Task: estimate the r²SCAN result for Ag6CaGa2 (#123).
Answer: orbital-resolved DOS at E_F for Ca 3d (eV⁻¹ per Ca atom) 0.38, orbital-resolved DOS at E_F for Ag 4d (eV⁻¹ per Ag atom) 0.048, orbital-resolved DOS at E_F for Ga 4s (eV⁻¹ per Ga atom) 0.061 and orbital-resolved DOS at E_F for Ga 4p (eV⁻¹ per Ga atom) 0.55

Task: estimate the r²SCAN result for CoSn8 (#189).
Answer: orbital-resolved DOS at E_F for Co 3d (eV⁻¹ per Co atom) 0.97, orbital-resolved DOS at E_F for Sn 5s (eV⁻¹ per Sn atom) 0.10 and orbital-resolved DOS at E_F for Sn 5p (eV⁻¹ per Sn atom) 0.35

Task: estimate the r²SCAN result for CaPdBi (Pnma).
Answer: orbital-resolved DOS at E_F for Ca 3d (eV⁻¹ per Ca atom) 0.33, orbital-resolved DOS at E_F for Pd 4d (eV⁻¹ per Pd atom) 0.35, orbital-resolved DOS at E_F for Bi 6s (eV⁻¹ per Bi atom) 0.031 and orbital-resolved DOS at E_F for Bi 6p (eV⁻¹ per Bi atom) 0.65

Task: estimate the r²SCAN result for NiSSn (#29).
Answer: orbital-resolved DOS at E_F for Ni 3d (eV⁻¹ per Ni atom) 0.15, orbital-resolved DOS at E_F for Sn 5s (eV⁻¹ per Sn atom) 0.019, orbital-resolved DOS at E_F for Sn 5p (eV⁻¹ per Sn atom) 0.042 and orbital-resolved DOS at E_F for S 3p (eV⁻¹ per S atom) 0.073

Task: estimate the r²SCAN result for CNiTa3 (#63).
Answer: orbital-resolved DOS at E_F for Ta 5d (eV⁻¹ per Ta atom) 0.78, orbital-resolved DOS at E_F for Ni 3d (eV⁻¹ per Ni atom) 0.78 and orbital-resolved DOS at E_F for C 2p (eV⁻¹ per C atom) 0.068

Task: estimate the r²SCAN result for Sc3Ag2Zn (P4/mmm).
Answer: orbital-resolved DOS at E_F for Sc 3d (eV⁻¹ per Sc atom) 0.95, orbital-resolved DOS at E_F for Ag 4d (eV⁻¹ per Ag atom) 0.062 and orbital-resolved DOS at E_F for Zn 3d (eV⁻¹ per Zn atom) 0.017

Task: estimate the r2SCAN+rVV10 result for La2NiSb4 (#115).
Answer: orbital-resolved DOS at E_F for La 5d (eV⁻¹ per La atom) 0.44, orbital-resolved DOS at E_F for La 4f (eV⁻¹ per La atom) 0.088, orbital-resolved DOS at E_F for Ni 3d (eV⁻¹ per Ni atom) 0.73, orbital-resolved DOS at E_F for Sb 5s (eV⁻¹ per Sb atom) 0.020 and orbital-resolved DOS at E_F for Sb 5p (eV⁻¹ per Sb atom) 0.37

Task: estimate the r²SCAN result for Au8GaGe2 (P2/m).
Answer: orbital-resolved DOS at E_F for Au 5d (eV⁻¹ per Au atom) 0.10, orbital-resolved DOS at E_F for Ga 4s (eV⁻¹ per Ga atom) 0.14, orbital-resolved DOS at E_F for Ga 4p (eV⁻¹ per Ga atom) 0.39, orbital-resolved DOS at E_F for Ge 4s (eV⁻¹ per Ge atom) 0.091 and orbital-resolved DOS at E_F for Ge 4p (eV⁻¹ per Ge atom) 0.45